DFT results

reactant complex of the gas-phase ligand exchange Cu(acac)2 + BH3 → CuH(acac) + BH2OC(CH3)(CHC(CH3)(O)), doublet; acac: acetylacetonate
functional: ωB97M-V//ωB97X-D3(BJ)
remark: not checked against measurements
enthalpy change from the free reactants at 298 K: -82.1 kJ/mol

prereaction complex for the ligand exchange IrF6(g) + AlH3(g) → IrHF5(g) + AlH2F(g), quartet state
functional: PW6B95-D3(BJ)//ωB97X-D3(BJ)
remark: not checked against measurements; a structure keeps a stray imaginary mode; strong spin-orbit coupling is left out
enthalpy change from the free reactants at 298 K: -221.5 kJ/mol

the reactant complex of the gas-phase reaction CH3CH2OH + Si(OH)3(Si(OH)3) → SiH(OH)3 + Si(OH)3(OCH2CH3), singlet; second reactant: a molecular model of an oxygen vacancy, which is an Si-Si bond; surface modeled: silica
functional: r²SCAN-D4//ωB97X-D3(BJ)
remark: not checked against measurements
enthalpy change from the free reactants at 298 K: -48.4 kJ/mol

product complex of the gas-phase reaction Hf(CH3O)(MeCp)2(CH3) + SiH3OH → Hf(OSiH3)(MeCp)2(CH3) + CH3OH, singlet; second reactant: a molecular model of a lone silanol, in its smallest model; surface modeled: silica
functional: PW6B95-D3(BJ)//ωB97X-D3(BJ)
remark: not checked against measurements
enthalpy change from the free reactants at 298 K: -53.8 kJ/mol

reactant complex of the gas-phase oxidative addition Ir(acac) + SiH2Cl2 → Ir(SiH2Cl)(acac)Cl, singlet; acac: acetylacetonate
functional: PW6B95-D3(BJ)//ωB97X-D3(BJ)
remark: not checked against measurements
enthalpy change from the free reactants at 298 K: -90.2 kJ/mol

complex of AlClF2 with BCl2F formed when AlF3 and BCl3 exchange ligands in the gas phase, singlet spin state
functional: PW6B95-D3(BJ)//ωB97X-D3(BJ)
remark: not checked against measurements
enthalpy change from the free reactants at 298 K: -113.2 kJ/mol

prereaction complex for the ligand exchange WF6(g) + AlH(CH3)2(g) → WHF5(g) + Al(CH3)2F(g), singlet spin state
functional: ωB97M-V//ωB97X-D3(BJ)
remark: not checked against measurements
enthalpy change from the free reactants at 298 K: -16.5 kJ/mol

intermediate of the gas-phase reaction Si(CH3)3(N(CH3)2) + Si(NH2)4 → Si(CH3)3(NH2) + Si(NH2)3(N(CH3)2), singlet, with both the old and the new bonds; second reactant: a molecular model of an amino group; surface modeled: silicon nitride
functional: PBE0-D3(BJ)//ωB97X-D3(BJ)
remark: not checked against measurements
enthalpy change from the free reactants at 298 K: 95.0 kJ/mol